Calculated properties

Task: estimate the DFT (PBEsol) result for a neutral Pd vacancy in RaPdO3 (P63mc) (30-atom cell) (remark: doubtful: the moment doesn't fit the electron count, so bands are partly filled on this k-mesh).
Answer: total magnetization of the cell 3.844 μB and maximum atom-resolved spin moment 0.422 μB

Q: What does PBEsol+DMFT give for a (100) film of CrP (about 9 Å thick, with Mn for the outermost Cr)?
A: The largest local d moment surviving at long times in the paramagnet is 3.172 μB and the largest instantaneous d-electron local moment is 3.375 μB.

Q: What does rigid-ion Morse (force field) give for ordered Ba0.2Sr0.8O (0 1 0) (C2/m) (3.7 Å thick film)?
A: The surface energy σ is 1.00 J/m2.

Task: estimate the SevenNet-0 (machine-learned potential) result for substitutional Sb on the Sn site (site 2 of 3) in Ba2Rh3IrSn4 intermetallic (P-4m2) (substituted fraction x = 1/16).
Answer: substitutional energy -0.14 eV

Task: estimate the r²SCAN+SOC result for Ge substituting for Al in Pt3Al (Pm-3m) (1 in 8).
Answer: DOS within ~0.4 eV of EF 0.529 states/eV per atom

Task: estimate the HSE06 hybrid DFT result for Pd substituting for Co in Co2Al3Si (Fd-3m) (1 in 8).
Answer: DOS within ~0.4 eV of EF 0.302 states/eV per atom

Task: estimate the PET-MAD-S 1.6 (machine-learned potential) result for CdHg3S2Se2 (Amm2).
Answer: heat of formation -0.37 eV per atom

Task: estimate the MACE-MPA-0 (machine-learned potential) result for Sc2HfIn3 intermetallic (P4/mmm).
Answer: heat of formation -0.34 eV per atom

Task: estimate the DFT-LDA result for the (0 0 1) face of AgCu3In intermetallic (P-1) (18.2 Å thick film) (remark: doubtful: it includes the strain energy of another functional's geometry).
Answer: surface energy σ 1.23 J/m2

Q: What does r2SCAN meta-GGA give for neutral Cd on the Ni site in NiCdF6 (nickel cadmium fluoride) (R-3) (supercell of 32 atoms)?
A: The mean outward relaxation of the nearest neighbours around the defect is 0.267 Å and the maximum host-atom displacement Δr_max is 0.302 Å.

Task: estimate the PBEsol+D3 result for substitutional P on the O site (next to 1 Al) in Ca3Al2O6 (calcium aluminum oxide) (I4/mmm) (substituted fraction x = 1/30) (remark: doubtful: it includes the strain energy of another functional's geometry).
Answer: substitutional energy 7.39 eV

Task: estimate the r²SCAN+rVV10 result for the (11-20) face of NiAg2Cu4 intermetallic (R3m) (4.0 Å thick film).
Answer: total magnetic moment per atom 0.10 μB per atom

Q: What does DFT (PBEsol) give for YB2C (0 1 0) (Pbam) (3.4 Å thick film)?
A: The DOS within ~0.2 eV of EF is 0.448 states/eV per atom.

Task: estimate the PET-OMat-S (machine-learned potential) result for the (11-20) face of Sr3Ni3Ga4 intermetallic (R3m) (20.5 Å thick film).
Answer: surface energy σ 0.84 J/m2

Task: estimate the PBEsol+DMFT result for a 2D sheet of MnPt3O8 (manganese platinum oxide) (R-3m) (1-layer) (remark: not the ground state).
Answer: largest local d moment surviving at long times in the paramagnet 3.007 μB and largest instantaneous d-electron local moment 3.192 μB

Q: What does r²SCAN+SOC give for the (11-20) surface of TiPd4Al3 (R-3m) (6.5 Å film)?
A: The work function Φ is 4.60 eV.